Calculated properties

[HSE06 hybrid DFT] C1 Ge13 (space group I-4m2, no. 119): volume = 21.2 Å³/atom
[DFT (PBEsol)] As2 In3 P1 (space group Imm2, no. 44): shear modulus (Hill average) = 28.02 GPa, Young's modulus (Hill average) = 72.56 GPa, Poisson's ratio (Hill average) = 0.295, Vickers hardness (empirical estimate) = 4.231 GPa, longitudinal speed of sound in a polycrystal = 4.247 km/s, transverse speed of sound in a polycrystal = 2.291 km/s
[r2SCAN meta-GGA] V5Ru (space group Cmmm): theoretical band gap = 0.00 eV
[rVV10] Cl4 Si1 (space group C2/c, no. 15), pressurized to 3 GPa: theoretical band gap = 5.16 eV
[DFT (PBEsol)] C1 Sc6 Sn2 (space group Fm-3m, no. 225) (remark: without LO-TO splitting): highest zone-center phonon = 525 cm-1
[SevenNet-0 (machine-learned potential)] Ag1 P1 Sr1 (space group P-6m2, no. 187): shear modulus (Hill average) = 19.86 GPa, Young's modulus (Hill average) = 53.65 GPa, elastic constant C11 = 105.0 GPa, elastic constant C12 = 67.47 GPa, elastic constant C13 = 32.70 GPa, elastic constant C33 = 80.06 GPa
[r2SCAN meta-GGA] N2 Zr3 (space group R-3m, no. 166): lattice constant a = 3.265 Å, lattice constant c = 23.66 Å, density = 6.882 g/cm³, mean distance to the nearest neighbour = 2.297 Å, shortest distance from N to its first shell of neighbours = 2.292 Å, longest distance from N to its first shell of neighbours = 2.304 Å
[HSE06 hybrid DFT] Hf3 Si2 (space group P4/mbm, no. 127), (001) in-plane biaxial strain of +0.5%: theoretical band gap = 0.00 eV